Relaxed structures from a DFT study of Cu on Ga's site at the perfect basal screw dislocation in GaN (P63mc)

They can include metastable forms and reference structures, such as a clean host or a free molecule. Learned potentials proposed many of the starting structures, and made any amorphous part.

The defect in the perfect supercell (CuGa287N288, charge +1, net moment 3 μB), relaxed in r2SCAN:
576
Lattice="16.5425 -15.5511 0 16.5425 15.5511 0 0 0 12.7345" pbc="T T T"
N 18.381 -13.601 0
Ga 14.698 -12.957 0
N 14.705 -11.01 0
N 20.216 -11.019 0
Ga 12.863 -10.37 0
Ga 18.381 -10.37 0
N 12.868 -8.419 0
N 18.381 -8.422 0
N 23.893 -8.419 0
Ga 9.192 -7.781 0
Ga 14.705 -7.779 0
Ga 20.219 -7.778 0
N 9.191 -5.827 0
N 14.706 -5.828 0
N 20.218 -5.828 0
N 25.732 -5.827 0
Ga 7.355 -5.191 0
Ga 12.868 -5.188 0
Ga 18.381 -5.186 0
Ga 23.893 -5.188 0
N 7.352 -3.235 0
N 12.867 -3.235 0
N 18.381 -3.235 0
N 23.894 -3.235 0
N 29.409 -3.236 0
Ga 3.671 -2.614 0
Ga 9.193 -2.598 0
Ga 14.705 -2.596 0
Ga 20.218 -2.595 0
Ga 25.731 -2.597 0
N 3.684 -0.647 -0.001
N 9.187 -0.644 0
N 14.704 -0.643 0
N 20.219 -0.642 0
N 25.733 -0.644 0
N 31.244 -0.644 0
Cu 1.839 -0.007 0.001
Ga 7.354 -0.003 0
Ga 12.867 -0.004 0
Ga 18.381 -0.004 0
Ga 23.894 -0.004 0
Ga 29.399 -0.003 0
N 7.351 1.948 0
N 12.866 1.949 0
N 18.381 1.95 0
N 23.896 1.949 0
N 29.41 1.948 0
Ga 3.695 2.583 0
Ga 9.193 2.588 0
Ga 14.704 2.587 0
Ga 20.219 2.587 0
Ga 25.732 2.588 0
N 9.189 4.54 0
N 14.703 4.541 0
N 20.219 4.542 0
N 25.734 4.541 0
Ga 7.353 5.181 0
Ga 12.866 5.178 0
Ga 18.381 5.177 0
Ga 23.895 5.179 0
N 12.865 7.133 0
N 18.381 7.134 0
N 23.896 7.133 0
Ga 9.19 7.771 0
Ga 14.703 7.768 0
Ga 20.22 7.766 0
N 14.704 9.726 0
N 20.22 9.723 0
Ga 18.381 10.345 0
Ga 12.863 10.36 0
N 18.381 12.306 0
Ga 14.699 12.95 0
N 15.621 -13.603 1.592
Ga 17.452 -12.969 1.608
N 11.949 -11.011 1.592
N 17.463 -11.019 1.59
Ga 15.62 -10.371 1.592
Ga 21.139 -10.371 1.594
N 10.111 -8.419 1.592
N 15.626 -8.421 1.592
N 21.136 -8.421 1.591
Ga 11.948 -7.779 1.592
Ga 17.462 -7.778 1.592
Ga 22.976 -7.779 1.592
N 6.433 -5.826 1.592
N 11.948 -5.827 1.592
N 17.462 -5.828 1.591
N 22.974 -5.828 1.592
Ga 10.111 -5.189 1.592
Ga 15.624 -5.187 1.592
Ga 21.137 -5.187 1.592
Ga 26.649 -5.189 1.592
N 4.593 -3.233 1.591
N 10.109 -3.235 1.591
N 15.624 -3.235 1.592
N 21.137 -3.235 1.592
N 26.652 -3.236 1.592
Ga 6.436 -2.6 1.591
Ga 11.949 -2.597 1.592
Ga 17.462 -2.595 1.592
Ga 22.975 -2.596 1.592
Ga 28.487 -2.599 1.592
N 0.913 -0.647 1.599
N 6.426 -0.644 1.589
N 11.946 -0.643 1.591
N 17.462 -0.642 1.592
N 22.976 -0.643 1.592
N 28.49 -0.644 1.592
Ga 4.595 0.004 1.607
Ga 10.11 -0.005 1.591
Ga 15.624 -0.004 1.592
Ga 21.137 -0.004 1.592
Ga 26.648 -0.005 1.592
Ga 32.151 0.004 1.583
N 4.596 1.948 1.595
N 10.108 1.948 1.592
N 15.623 1.949 1.592
N 21.138 1.95 1.592
N 26.653 1.948 1.592
Ga 6.441 2.59 1.593
Ga 11.948 2.587 1.592
Ga 17.462 2.587 1.592
Ga 22.976 2.587 1.592
Ga 28.487 2.589 1.592
N 6.432 4.54 1.591
N 11.946 4.541 1.592
N 17.461 4.542 1.592
N 22.977 4.541 1.592
Ga 10.109 5.179 1.592
Ga 15.623 5.177 1.592
Ga 21.138 5.178 1.592
Ga 26.651 5.179 1.592
N 10.108 7.132 1.592
N 15.623 7.133 1.592
N 21.139 7.133 1.592
Ga 11.946 7.77 1.592
Ga 17.461 7.765 1.593
Ga 22.977 7.769 1.592
N 11.946 9.724 1.592
N 17.461 9.724 1.593
Ga 15.622 10.356 1.592
Ga 21.139 10.356 1.592
N 15.625 12.318 1.59
Ga 17.464 12.937 1.587
N 18.382 -13.603 3.186
Ga 14.699 -12.96 3.189
N 14.706 -11.011 3.184
N 20.218 -11.011 3.184
Ga 12.865 -10.37 3.184
Ga 18.382 -10.371 3.186
N 12.868 -8.419 3.183
N 18.38 -8.421 3.182
N 23.893 -8.419 3.183
Ga 9.192 -7.781 3.184
Ga 14.705 -7.779 3.184
Ga 20.218 -7.779 3.184
N 9.191 -5.827 3.183
N 14.706 -5.828 3.183
N 20.218 -5.828 3.183
N 25.732 -5.827 3.184
Ga 7.354 -5.191 3.184
Ga 12.867 -5.188 3.184
Ga 18.381 -5.186 3.184
Ga 23.893 -5.188 3.184
N 7.351 -3.235 3.183
N 12.867 -3.235 3.183
N 18.38 -3.235 3.184
N 23.895 -3.235 3.184
N 29.411 -3.235 3.183
Ga 3.679 -2.601 3.187
Ga 9.192 -2.598 3.183
Ga 14.705 -2.596 3.184
Ga 20.218 -2.595 3.184
Ga 25.731 -2.597 3.184
N 3.677 -0.645 3.186
N 9.187 -0.644 3.182
N 14.704 -0.643 3.183
N 20.219 -0.642 3.184
N 25.734 -0.644 3.184
N 31.253 -0.645 3.181
Ga 1.852 0.004 3.191
Ga 7.354 -0.004 3.186
Ga 12.867 -0.004 3.183
Ga 18.381 -0.004 3.184
Ga 23.894 -0.005 3.184
Ga 29.405 -0.004 3.182
N 7.351 1.947 3.184
N 12.866 1.949 3.184
N 18.381 1.95 3.184
N 23.896 1.949 3.184
N 29.41 1.947 3.183
Ga 3.679 2.594 3.187
Ga 9.193 2.588 3.184
Ga 14.704 2.587 3.184
Ga 20.219 2.587 3.184
Ga 25.732 2.587 3.184
N 9.189 4.54 3.184
N 14.704 4.541 3.184
N 20.219 4.542 3.184
N 25.734 4.54 3.184
Ga 7.353 5.181 3.184
Ga 12.866 5.178 3.184
Ga 18.381 5.177 3.184
Ga 23.895 5.178 3.184
N 12.865 7.133 3.184
N 18.381 7.133 3.184
N 23.896 7.133 3.184
Ga 9.189 7.771 3.184
Ga 14.703 7.769 3.184
Ga 20.22 7.768 3.184
N 14.704 9.726 3.183
N 20.219 9.726 3.184
Ga 12.864 10.361 3.184
Ga 18.381 10.356 3.184
N 18.381 12.319 3.182
Ga 14.703 12.95 3.185
N 15.624 -13.603 4.775
Ga 17.458 -12.96 4.78
N 11.949 -11.011 4.775
N 17.462 -11.012 4.775
Ga 15.623 -10.369 4.776
Ga 21.14 -10.369 4.777
N 10.111 -8.419 4.775
N 15.624 -8.419 4.775
N 21.137 -8.419 4.775
Ga 11.948 -7.779 4.776
Ga 17.461 -7.778 4.776
Ga 22.976 -7.778 4.776
N 6.434 -5.827 4.775
N 11.949 -5.827 4.775
N 17.462 -5.827 4.775
N 22.975 -5.827 4.776
Ga 10.111 -5.189 4.775
Ga 15.624 -5.187 4.775
Ga 21.137 -5.187 4.775
Ga 26.65 -5.189 4.775
N 4.595 -3.236 4.775
N 10.109 -3.235 4.775
N 15.623 -3.235 4.775
N 21.137 -3.235 4.775
N 26.653 -3.235 4.775
Ga 6.436 -2.599 4.776
Ga 11.948 -2.597 4.775
Ga 17.462 -2.595 4.775
Ga 22.975 -2.596 4.776
Ga 28.489 -2.599 4.776
N 0.92 -0.645 4.772
N 6.433 -0.645 4.775
N 11.946 -0.643 4.775
N 17.461 -0.643 4.775
N 22.977 -0.643 4.776
N 28.495 -0.644 4.775
Ga 4.601 -0.004 4.781
Ga 10.11 -0.005 4.775
Ga 15.623 -0.004 4.775
Ga 21.138 -0.004 4.776
Ga 26.651 -0.005 4.775
Ga 32.165 -0.003 4.776
N 4.595 1.948 4.775
N 10.108 1.948 4.775
N 15.623 1.949 4.775
N 21.138 1.949 4.776
N 26.653 1.948 4.775
Ga 6.435 2.589 4.776
Ga 11.948 2.587 4.775
Ga 17.462 2.587 4.776
Ga 22.976 2.587 4.776
Ga 28.488 2.588 4.776
N 6.432 4.54 4.775
N 11.946 4.54 4.775
N 17.461 4.542 4.776
N 22.977 4.541 4.775
Ga 10.109 5.179 4.776
Ga 15.623 5.178 4.776
Ga 21.138 5.178 4.776
Ga 26.652 5.179 4.775
N 10.108 7.132 4.775
N 15.623 7.134 4.775
N 21.139 7.133 4.775
Ga 11.946 7.77 4.776
Ga 17.461 7.768 4.776
Ga 22.977 7.769 4.776
N 11.947 9.724 4.775
N 17.462 9.726 4.775
Ga 15.622 10.36 4.776
Ga 21.14 10.359 4.776
N 15.624 12.316 4.775
Ga 17.46 12.95 4.776
N 18.382 -13.604 6.367
Ga 14.702 -12.962 6.367
N 14.706 -11.011 6.367
N 20.218 -11.011 6.367
Ga 12.866 -10.371 6.367
Ga 18.381 -10.368 6.367
N 12.868 -8.419 6.367
N 18.381 -8.419 6.367
N 23.893 -8.419 6.367
Ga 9.192 -7.781 6.367
Ga 14.704 -7.778 6.367
Ga 20.218 -7.777 6.367
N 9.192 -5.827 6.367
N 14.705 -5.827 6.367
N 20.218 -5.827 6.367
N 25.732 -5.827 6.367
Ga 7.355 -5.191 6.367
Ga 12.867 -5.188 6.367
Ga 18.381 -5.187 6.367
Ga 23.894 -5.188 6.367
N 7.352 -3.236 6.367
N 12.866 -3.235 6.367
N 18.38 -3.235 6.367
N 23.895 -3.235 6.367
N 29.41 -3.236 6.367
Ga 3.677 -2.6 6.367
Ga 9.192 -2.598 6.367
Ga 14.705 -2.596 6.367
Ga 20.218 -2.596 6.367
Ga 25.732 -2.597 6.367
N 3.676 -0.645 6.367
N 9.19 -0.644 6.367
N 14.703 -0.643 6.367
N 20.219 -0.643 6.367
N 25.736 -0.644 6.367
N 31.251 -0.645 6.367
Ga 1.843 -0.003 6.367
Ga 7.356 -0.005 6.367
Ga 12.866 -0.005 6.367
Ga 18.381 -0.004 6.367
Ga 23.895 -0.005 6.367
Ga 29.409 -0.005 6.367
N 7.351 1.947 6.367
N 12.865 1.948 6.367
N 18.381 1.95 6.367
N 23.896 1.949 6.367
N 29.41 1.947 6.367
Ga 3.678 2.591 6.367
Ga 9.192 2.587 6.367
Ga 14.704 2.587 6.367
Ga 20.219 2.587 6.367
Ga 25.733 2.587 6.367
N 9.189 4.54 6.367
N 14.704 4.541 6.367
N 20.219 4.542 6.367
N 25.735 4.54 6.367
Ga 7.353 5.181 6.367
Ga 12.866 5.178 6.367
Ga 18.381 5.178 6.367
Ga 23.896 5.178 6.367
N 12.865 7.133 6.367
N 18.381 7.134 6.367
N 23.896 7.133 6.367
Ga 9.189 7.771 6.367
Ga 14.703 7.769 6.367
Ga 20.219 7.769 6.367
N 14.704 9.725 6.367
N 20.219 9.725 6.367
Ga 12.864 10.361 6.367
Ga 18.381 10.359 6.367
N 18.381 12.317 6.367
Ga 14.703 12.951 6.367
N 15.624 -13.603 7.959
Ga 17.459 -12.96 7.954
N 11.949 -11.011 7.959
N 17.462 -11.012 7.959
Ga 15.623 -10.369 7.958
Ga 21.14 -10.369 7.957
N 10.111 -8.419 7.959
N 15.624 -8.419 7.959
N 21.137 -8.419 7.959
Ga 11.948 -7.779 7.959
Ga 17.461 -7.778 7.959
Ga 22.976 -7.778 7.959
N 6.434 -5.827 7.959
N 11.949 -5.827 7.959
N 17.462 -5.827 7.959
N 22.975 -5.827 7.959
Ga 10.111 -5.189 7.959
Ga 15.624 -5.187 7.959
Ga 21.137 -5.187 7.959
Ga 26.65 -5.189 7.959
N 4.595 -3.236 7.959
N 10.109 -3.235 7.959
N 15.623 -3.235 7.959
N 21.137 -3.235 7.959
N 26.653 -3.235 7.959
Ga 6.436 -2.599 7.958
Ga 11.948 -2.597 7.959
Ga 17.462 -2.595 7.959
Ga 22.975 -2.596 7.959
Ga 28.489 -2.599 7.959
N 0.92 -0.645 7.963
N 6.433 -0.645 7.959
N 11.946 -0.643 7.96
N 17.461 -0.643 7.959
N 22.977 -0.643 7.959
N 28.495 -0.644 7.96
Ga 4.601 -0.004 7.953
Ga 10.11 -0.005 7.959
Ga 15.623 -0.004 7.959
Ga 21.138 -0.004 7.959
Ga 26.652 -0.005 7.96
Ga 32.165 -0.003 7.958
N 4.595 1.948 7.959
N 10.108 1.948 7.959
N 15.623 1.949 7.959
N 21.138 1.949 7.959
N 26.653 1.948 7.959
Ga 6.436 2.589 7.958
Ga 11.948 2.587 7.959
Ga 17.461 2.587 7.959
Ga 22.976 2.587 7.959
Ga 28.488 2.588 7.958
N 6.432 4.54 7.959
N 11.946 4.54 7.959
N 17.461 4.542 7.959
N 22.977 4.541 7.959
Ga 10.109 5.179 7.959
Ga 15.623 5.178 7.959
Ga 21.138 5.178 7.959
Ga 26.652 5.179 7.959
N 10.108 7.132 7.959
N 15.623 7.134 7.959
N 21.139 7.133 7.959
Ga 11.946 7.77 7.959
Ga 17.461 7.768 7.959
Ga 22.977 7.769 7.959
N 11.947 9.724 7.959
N 17.462 9.726 7.959
Ga 15.622 10.36 7.959
Ga 21.14 10.359 7.958
N 15.624 12.316 7.96
Ga 17.46 12.95 7.959
N 18.382 -13.603 9.548
Ga 14.699 -12.961 9.546
Ga 18.382 -10.37 9.548
Ga 3.679 -2.601 9.548
N 3.677 -0.645 9.548
Ga 1.853 0.004 9.543
Ga 7.354 -0.004 9.548
Ga 3.679 2.594 9.547
Ga 7.353 5.181 9.55
Ga 14.704 12.95 9.55
N 14.706 -11.012 9.551
N 20.218 -11.011 9.55
Ga 12.865 -10.37 9.551
N 12.868 -8.419 9.551
N 18.38 -8.421 9.552
N 23.893 -8.419 9.551
Ga 9.192 -7.781 9.551
Ga 14.705 -7.779 9.55
Ga 20.218 -7.779 9.551
N 9.191 -5.827 9.551
N 14.706 -5.827 9.551
N 20.218 -5.828 9.551
N 25.732 -5.827 9.551
Ga 7.354 -5.191 9.55
Ga 12.868 -5.188 9.551
Ga 18.381 -5.186 9.551
Ga 23.893 -5.188 9.551
N 7.351 -3.235 9.552
N 12.867 -3.235 9.551
N 18.38 -3.235 9.551
N 23.895 -3.235 9.551
N 29.411 -3.235 9.552
Ga 9.192 -2.598 9.551
Ga 14.705 -2.596 9.551
Ga 20.218 -2.595 9.551
Ga 25.731 -2.597 9.551
N 9.187 -0.644 9.553
N 14.704 -0.643 9.551
N 20.219 -0.642 9.551
N 25.734 -0.644 9.55
N 31.254 -0.644 9.554
Ga 12.867 -0.004 9.551
Ga 18.381 -0.004 9.551
Ga 23.894 -0.004 9.55
Ga 29.405 -0.004 9.553
N 7.351 1.947 9.55
N 12.866 1.949 9.551
N 18.381 1.95 9.551
N 23.896 1.949 9.551
N 29.41 1.947 9.551
Ga 9.193 2.588 9.55
Ga 14.704 2.587 9.551
Ga 20.219 2.587 9.551
Ga 25.732 2.587 9.551
N 9.189 4.54 9.551
N 14.704 4.541 9.551
N 20.219 4.542 9.551
N 25.734 4.54 9.551
Ga 12.866 5.178 9.551
Ga 18.381 5.177 9.55
Ga 23.895 5.178 9.551
N 12.865 7.133 9.551
N 18.381 7.133 9.55
N 23.896 7.133 9.551
Ga 9.189 7.771 9.551
Ga 14.703 7.769 9.551
Ga 20.22 7.768 9.55
N 14.704 9.726 9.551
N 20.219 9.726 9.551
Ga 12.864 10.361 9.551
Ga 18.381 10.356 9.55
N 18.381 12.319 9.553
N 15.621 -13.603 11.143
Ga 17.452 -12.969 11.127
N 11.949 -11.011 11.143
N 17.463 -11.019 11.145
Ga 15.62 -10.371 11.143
Ga 21.139 -10.371 11.14
N 10.111 -8.419 11.143
N 15.626 -8.421 11.143
N 21.136 -8.421 11.144
Ga 11.948 -7.779 11.142
Ga 17.462 -7.778 11.143
Ga 22.976 -7.779 11.143
N 6.433 -5.826 11.143
N 11.948 -5.827 11.143
N 17.462 -5.827 11.143
N 22.974 -5.828 11.143
Ga 10.111 -5.189 11.143
Ga 15.624 -5.187 11.143
Ga 21.137 -5.187 11.143
Ga 26.65 -5.189 11.143
N 4.593 -3.233 11.143
N 10.109 -3.235 11.143
N 15.624 -3.235 11.143
N 21.137 -3.235 11.143
N 26.652 -3.236 11.143
Ga 6.436 -2.6 11.143
Ga 11.949 -2.597 11.143
Ga 17.462 -2.595 11.143
Ga 22.975 -2.596 11.143
Ga 28.487 -2.599 11.142
N 0.915 -0.647 11.136
N 6.426 -0.644 11.145
N 11.946 -0.643 11.143
N 17.462 -0.642 11.143
N 22.976 -0.643 11.142
N 28.49 -0.644 11.142
Ga 4.596 0.004 11.126
Ga 10.11 -0.005 11.143
Ga 15.624 -0.004 11.143
Ga 21.137 -0.004 11.143
Ga 26.649 -0.005 11.142
N 4.596 1.948 11.14
N 10.108 1.948 11.143
N 15.623 1.949 11.143
N 21.138 1.95 11.143
N 26.653 1.948 11.143
Ga 6.441 2.59 11.142
Ga 11.948 2.587 11.143
Ga 17.462 2.587 11.143
Ga 22.976 2.587 11.143
Ga 28.487 2.589 11.142
N 6.432 4.54 11.143
N 11.946 4.541 11.143
N 17.461 4.542 11.143
N 22.977 4.541 11.143
Ga 10.109 5.179 11.143
Ga 15.623 5.177 11.143
Ga 21.138 5.178 11.142
Ga 26.651 5.179 11.142
N 10.108 7.132 11.143
N 15.623 7.133 11.143
N 21.139 7.133 11.142
Ga 11.946 7.77 11.142
Ga 17.461 7.766 11.142
Ga 22.977 7.769 11.142
N 11.946 9.724 11.143
N 17.461 9.724 11.142
Ga 15.622 10.356 11.143
Ga 21.139 10.356 11.142
N 15.626 12.318 11.145
Ga 17.464 12.936 11.148
Ga 32.151 0.005 11.152
